| Formula | Space group | Case | Method | Result |
|---|---|---|---|---|
| oxidative addition reaction IrH(CO)3 + SiH2Cl2 → IrH(SiH2Cl)Cl(CO)3 in the gas phase | - | - | ωB97X-D3(BJ) | entropy of the singlet transition state relative to the separated reactants at 298 K and 1 bar -182.8 J/(mol K); zero-point energy correction to the activation enthalpy from separated reactants (singlet pathway) 5.2 kJ mol⁻¹ |
| wurtzite AlN | P63mc | Pt on Al's site, charge 0, spin 3/2, about C3v symmetry, nucleus: Al with 4 N at 1.88 to 1.89 Å, 3.14 Å from the atom with the most spin, mean of 3 alike | PBEsol on HSE06 geometries | ²⁷Al CQ 2.41 MHz; integrated spin magnetization in the atom's Voronoi volume 0.011 electrons |